| crystal | symmetry | system | theory | largest lasting moment of a d shell in the paramagnet [μB] | largest instantaneous moment of a d shell [μB] | mass enhancement of the quasiparticles |
|---|---|---|---|---|---|---|
| Hf3NbC2Si2 | P-3m1 | ordered, space group P-3m1, 17% unlike pairs | PBEsol+DMFT | 0.139 | 1.697 | 1.035 |
| TiTaFeCo | F-43m | (001) in-plane biaxial strain of -2% | PBEsol+DMFT | 0.545 | 1.724 | 1.665 |